Task: estimate the transition-state theory on optB88-vdW//r2SCAN+rVV10 result for the reaction [C8H17O3P]H* + MoCl5 → [C8H17O3P]MoCl4* + HCl at a full inhibitor layer of octylphosphonic acid (bound by OctPO3H2 → PC8H18O3* + ½ H2; 5.0 per nm²), less one molecule per cell, on bare TiN(100) surface (1.78 nm² cell, gas at 10 Pa) (remark: not checked against measurements; an unconfirmed saddle; each molecule is taken to wait as the bound ion; with estimated vibrations).
Answer: log10 of the back-reaction rate constant in s⁻¹ at 400 °C 7.3 and lg of the reactive collision probability at the surface at 400 °C -7.7